formula  space group  system  functional  remark  maximum zone-center phonon frequency (no LO-TO splitting) [1/cm]
KIF2  P6_3/mmc  -3% (10-10) biaxial strain  PET-MAD-S 1.6 (machine-learned potential)  without LO-TO splitting  494
TlAsF6  R-3  -1.5% (11-20) biaxial strain  DFT-PBEsol  without LO-TO splitting  645
In2Si2S3O3  P1  +2% uniaxial strain along [001], other dimensions held  DFT-HSE06  without LO-TO splitting  875
ScAlN2  P-3m1  -  PET-OMAD-S (machine-learned potential)  without LO-TO splitting  738
Sb4S3SeTe2  R3m  -  rVV10  without LO-TO splitting  235
Al5N2As3  R3m  -  DFT-r2SCAN  without LO-TO splitting  697
Pb2ZnSe3  Cc  -  DFT-HSE06  without LO-TO splitting  202
TiPt4Al  Cmmm  +3% biaxial strain in the (001) plane  DFT-PBEsol  without LO-TO splitting  364
CdZn3S4  Amm2  -  DFT-r2SCAN  without LO-TO splitting  334
Hg4ZnS5  I-4m2  -0.5% uniaxial strain along [100]  PET-OMAD-S (machine-learned potential)  without LO-TO splitting  282
Zr3PdPt2Zn3In3  Imm2  -  DFT-r2SCAN  without LO-TO splitting  204
Li2TlAsBr6  R-3  -  PET-OMat-S (machine-learned potential)  without LO-TO splitting  263
Hf2TaN  Cmmm  -  MACE-MPA-0 (machine-learned potential)  without LO-TO splitting  448
MgMoRh2  P4/mmm  -  PET-OMAD-S (machine-learned potential)  without LO-TO splitting  303
Ga4P2AsSb  I-4  -  GFN1-xTB (tight binding)  without LO-TO splitting  311
HfNb2Mo3  Amm2  -  DFT-PBEsol  without LO-TO splitting  236
InGaSe2I2  Cm  -1.5% biaxial strain in the (010) plane  r2SCAN+D3(BJ)  without LO-TO splitting  261
Hf2PtAl3  Cmmm  -  PET-OMat-S (machine-learned potential)  without LO-TO splitting  312
beta-BaZrF6  -  -  DFT-PBEsol  without LO-TO splitting  549
ordered In0.4Al0.6N  R-3m  -  DFT-r2SCAN  without LO-TO splitting  747
YNi3Au2  P6/mmm  in the YNi3Cu2 lattice  DFT-HSE06  doubtful; without LO-TO splitting  371
TaNbSn  I4mm  -  DFT-PBEsol  without LO-TO splitting  214
MgZr4Cu  P4/mmm  -  DFT-HSE06  without LO-TO splitting  219
NaBiHf2O6  Imm2  -  r2SCAN+D3(BJ)-ATM  without LO-TO splitting  804